According to DFT (r2SCAN), the (021) facet of hafnium iron silicide Hf3Fe2Si3 (space group Cmcm) (HfFe-terminated, with Si beneath) has a mean of the two principal surface stresses (tension positive) of 1.6 N/m.

At the DFT (r2SCAN) level, intermetallic PdSn3(110) (space group Cmce) (terminated by a half layer of Sn, with Pd beneath) shows a mean of the two principal surface stresses (tension positive) of 0.2 N/m.

At the DFT (r2SCAN) level, intermetallic Ni3Pd7(11-2) (space group C2/m) (Ni3Pd7-terminated, with Ni3Pd7 beneath) shows a mean of the two principal surface stresses (tension positive) of 1.6 N/m.

According to DFT (r2SCAN), the (101) surface of Ti2Sn3 (space group Cmce) (ending in 2 Sn over Ti) has a mean of the two principal surface stresses (tension positive) of 1.6 N/m.

According to r2SCAN+U, 2H-barium manganite(10-10) (space group P6_3/mmc) (Ba-terminated, with O beneath) has a mean of the two principal surface stresses (tension positive) of 0.9 N/m.

At the DFT (r2SCAN) level, intermetallic SrCa2Ag(010) (space group Cmcm) (Sr-terminated, with 2 Ca beneath) shows a mean of the two principal surface stresses (tension positive) of 0.1 N/m.

At the DFT (r2SCAN) level, the (001) surface of Pb3O(OH)2I2 (space group C2/m) (ending in I over Pb) shows a mean of the two principal surface stresses (tension positive) of 0.3 N/m.

At the DFT (r2SCAN) level, the (001) facet of zinc platinum oxide ZnPt3O6 (space group Cmmm) (terminated by a half layer of Pt2O2, with ZnPtO4 beneath) shows a mean of the two principal surface stresses (tension positive) of -1.0 N/m.

At the DFT (r2SCAN) level, the (100) surface of Ti3Ge (space group I-4) (ending in Ti over Ge and Ti) shows a mean of the two principal surface stresses (tension positive) of 0.8 N/m.

At the DFT (r2SCAN) level, intermetallic YMg2Pt(001) (space group Cmcm) (Mg-terminated, with YPt beneath) shows a mean of the two principal surface stresses (tension positive) of 1.5 N/m.

At the DFT (r2SCAN) level, the (100) facet of thorium silicide Th3Si2 (space group P4/mbm) (terminated by a half layer of Th, with Si beneath) shows a mean of the two principal surface stresses (tension positive) of 1.4 N/m.

At the DFT (r2SCAN) level, the (001) facet of strontium iridium oxide Sr2IrO5 (space group Pnma) (SrO-terminated, with 2 O beneath) shows a mean of the two principal surface stresses (tension positive) of 0.7 N/m.

At the r2SCAN+rVV10 level, the (110) facet of copper mercury tin selenide Cu2HgSnSe4 (space group Pmn2_1) (Se-terminated, with Hg beneath) shows a mean of the two principal surface stresses (tension positive) of -0.1 N/m.

At the DFT (r2SCAN) level, CsCl-type YRh(111) (terminated by a half layer of Rh, with Y beneath) shows a mean of the two principal surface stresses (tension positive) of 2.2 N/m.

According to r2SCAN+rVV10, the (01-11) surface of Sn4Te5 (space group P-3m1) (ending in Te over Sn, Sn, Te, Te and Te) has a mean of the two principal surface stresses (tension positive) of 0.0 N/m.

At the DFT (r2SCAN) level, the (10-11) facet of barium yttrium manganese oxide Ba4YMn3O12 (space group R-3m) (terminated by a half layer of Y, with Ba beneath) shows a mean of the two principal surface stresses (tension positive) of 1.0 N/m.